Compound  Symmetry  System  Functional  Result
Ir2MoGa  P4/mmm, No. 123  Mössbauer hyperfine parameters of 193Ir  r2SCAN  quadrupolar splitting for Ir 1.96 mm/s; electric field gradient V_zz at Ir 12.7 ×10²¹ V/m²; EFG asymmetry parameter η at the Ir site 0.00
Ca6AuN3  P21/m, No. 11  Mössbauer hyperfine parameters of 197Au  r2SCAN  quadrupolar splitting for Au 1.29 mm/s; electric field gradient V_zz at Au 11.7 ×10²¹ V/m²; EFG asymmetry parameter η at the Au site 0.49
YIr2AlB  Cmcm, No. 63  Mössbauer hyperfine parameters of 193Ir  r2SCAN  quadrupolar splitting for Ir -3.11 mm/s; electric field gradient V_zz at Ir -20.1 ×10²¹ V/m²; EFG asymmetry parameter η at the Ir site 0.09
AuSn3As  C2/m, No. 12  Mössbauer hyperfine parameters of 197Au  r2SCAN+rVV10  quadrupolar splitting for Au -1.27 mm/s; electric field gradient V_zz at Au -11.6 ×10²¹ V/m²; EFG asymmetry parameter η at the Au site 0.42
Ag4Au4Te  I4/mmm, No. 139  Mössbauer hyperfine parameters of 197Au  r2SCAN  quadrupolar splitting for Au 0.21 mm/s; electric field gradient V_zz at Au 1.91 ×10²¹ V/m²; EFG asymmetry parameter η at the Au site 0.58
Sr6Ag2Au  P21/c, No. 14  Mössbauer hyperfine parameters of 197Au  r2SCAN  quadrupolar splitting for Au 0.56 mm/s; electric field gradient V_zz at Au 5.01 ×10²¹ V/m²; EFG asymmetry parameter η at the Au site 0.62
HfNiRhAu  Pmmm, No. 47  Mössbauer hyperfine parameters of 197Au  r2SCAN  quadrupolar splitting for Au 1.12 mm/s; electric field gradient V_zz at Au 10.5 ×10²¹ V/m²; EFG asymmetry parameter η at the Au site 0.27
K2LuIrO6  Fm-3m, No. 225  Mössbauer hyperfine parameters of 193Ir  r2SCAN  quadrupolar splitting for Ir -0.35 mm/s; electric field gradient V_zz at Ir -2.24 ×10²¹ V/m²; EFG asymmetry parameter η at the Ir site 0.00
ScHfIrGa  P4mm  193Ir Mössbauer spectrum  r2SCAN  quadrupolar splitting for Ir -1.40 mm/s; electric field gradient V_zz at Ir -9.06 ×10²¹ V/m²; EFG asymmetry parameter η at the Ir site 0.00
TiV2AuN  P4/mmm, No. 123  Mössbauer hyperfine parameters of 197Au  r2SCAN  quadrupolar splitting for Au 0.18 mm/s; electric field gradient V_zz at Au 1.73 ×10²¹ V/m²; EFG asymmetry parameter η at the Au site 0.22
La5Au2  C2/c, No. 15  Mössbauer hyperfine parameters of 197Au  r2SCAN  quadrupolar splitting for Au 2.43 mm/s; electric field gradient V_zz at Au 21.9 ×10²¹ V/m²; EFG asymmetry parameter η at the Au site 0.54
CuAuSeS3  P21/m, No. 11  Mössbauer hyperfine parameters of 197Au  r2SCAN  quadrupolar splitting for Au 2.36 mm/s; electric field gradient V_zz at Au 22.2 ×10²¹ V/m²; EFG asymmetry parameter η at the Au site 0.13
Sr2IrAu3Sn4  P-4m2, No. 115  Mössbauer hyperfine parameters of 193Ir  r2SCAN  quadrupolar splitting for Ir -0.49 mm/s; electric field gradient V_zz at Ir -3.15 ×10²¹ V/m²; EFG asymmetry parameter η at the Ir site 0.00
Sr2Mg6Au3  P-62m, No. 189  Mössbauer hyperfine parameters of 197Au  r2SCAN  quadrupolar splitting for Au -0.95 mm/s; electric field gradient V_zz at Au -8.79 ×10²¹ V/m²; EFG asymmetry parameter η at the Au site 0.38
VIr  Cmcm, No. 63  Mössbauer hyperfine parameters of 193Ir  r2SCAN  quadrupolar splitting for Ir 0.92 mm/s; electric field gradient V_zz at Ir 5.86 ×10²¹ V/m²; EFG asymmetry parameter η at the Ir site 0.30
Sr5AgAu2  I4/mcm, No. 140  Mössbauer hyperfine parameters of 197Au  r2SCAN  quadrupolar splitting for Au -1.04 mm/s; electric field gradient V_zz at Au -9.77 ×10²¹ V/m²; EFG asymmetry parameter η at the Au site 0.06
Zr6IrAu  I4/mmm  193Ir Mössbauer spectrum  r2SCAN  quadrupolar splitting for Ir -2.59 mm/s; electric field gradient V_zz at Ir -16.8 ×10²¹ V/m²; EFG asymmetry parameter η at the Ir site 0.00
Sc2Pt9Au  P4/mmm, No. 123  Mössbauer hyperfine parameters of 197Au  r2SCAN  quadrupolar splitting for Au 0.36 mm/s; electric field gradient V_zz at Au 3.39 ×10²¹ V/m²; EFG asymmetry parameter η at the Au site 0.00
Y4IrIn  F-43m  193Ir Mössbauer spectrum  r2SCAN  quadrupolar splitting for Ir 4.41 mm/s; electric field gradient V_zz at Ir 28.6 ×10²¹ V/m²; EFG asymmetry parameter η at the Ir site 0.00
Fr5AuPoO2  P4/mmm, No. 123  Mössbauer hyperfine parameters of 197Au  r2SCAN+rVV10  quadrupolar splitting for Au -6.50 mm/s; electric field gradient V_zz at Au -61.3 ×10²¹ V/m²; EFG asymmetry parameter η at the Au site 0.00
Ba5Ag2AuO  Cmc21  197Au Mössbauer spectrum  r2SCAN  quadrupolar splitting for Au -1.20 mm/s; electric field gradient V_zz at Au -11.1 ×10²¹ V/m²; EFG asymmetry parameter η at the Au site 0.30
LaAuZn2Ge  Imm2, No. 44  Mössbauer hyperfine parameters of 197Au  r2SCAN  quadrupolar splitting for Au 1.46 mm/s; electric field gradient V_zz at Au 11.9 ×10²¹ V/m²; EFG asymmetry parameter η at the Au site 0.99
Pt4AuZn  P4/mmm, No. 123  Mössbauer hyperfine parameters of 197Au  r2SCAN  quadrupolar splitting for Au -0.24 mm/s; electric field gradient V_zz at Au -2.25 ×10²¹ V/m²; EFG asymmetry parameter η at the Au site 0.00
LaPdAu  P-62m, No. 189  Mössbauer hyperfine parameters of 197Au  r2SCAN  quadrupolar splitting for Au 1.74 mm/s; electric field gradient V_zz at Au 14.6 ×10²¹ V/m²; EFG asymmetry parameter η at the Au site 0.89
SmAuBi2  P4/nmm, No. 129  Mössbauer hyperfine parameters of 197Au  r2SCAN+rVV10  quadrupolar splitting for Au -0.38 mm/s; electric field gradient V_zz at Au -3.59 ×10²¹ V/m²; EFG asymmetry parameter η at the Au site 0.00
TiIr2Cu  P4/mmm, No. 123  Mössbauer hyperfine parameters of 193Ir  r2SCAN  quadrupolar splitting for Ir 2.41 mm/s; electric field gradient V_zz at Ir 15.0 ×10²¹ V/m²; EFG asymmetry parameter η at the Ir site 0.49
NiPd6Au2  Fmmm, No. 69  Mössbauer hyperfine parameters of 197Au  r2SCAN  quadrupolar splitting for Au -0.46 mm/s; electric field gradient V_zz at Au -4.36 ×10²¹ V/m²; EFG asymmetry parameter η at the Au site 0.10
MnAuTe4  P2/m, No. 10  Mössbauer hyperfine parameters of 197Au  r2SCAN+rVV10  quadrupolar splitting for Au 2.61 mm/s; electric field gradient V_zz at Au 24.1 ×10²¹ V/m²; EFG asymmetry parameter η at the Au site 0.36
Y2IrGa6  C2/m, No. 12  Mössbauer hyperfine parameters of 193Ir  r2SCAN  quadrupolar splitting for Ir 1.25 mm/s; electric field gradient V_zz at Ir 8.13 ×10²¹ V/m²; EFG asymmetry parameter η at the Ir site 0.01
Ba8PdAg2Au  P2/m, No. 10  Mössbauer hyperfine parameters of 197Au  r2SCAN  quadrupolar splitting for Au 0.45 mm/s; electric field gradient V_zz at Au 4.08 ×10²¹ V/m²; EFG asymmetry parameter η at the Au site 0.54
Y5Ir2In4  Pbam, No. 55  Mössbauer hyperfine parameters of 193Ir  r2SCAN  quadrupolar splitting for Ir 5.17 mm/s; electric field gradient V_zz at Ir 29.9 ×10²¹ V/m²; EFG asymmetry parameter η at the Ir site 0.88
Ti8IrAl2  Immm, No. 71  Mössbauer hyperfine parameters of 193Ir  r2SCAN  quadrupolar splitting for Ir 4.38 mm/s; electric field gradient V_zz at Ir 27.8 ×10²¹ V/m²; EFG asymmetry parameter η at the Ir site 0.34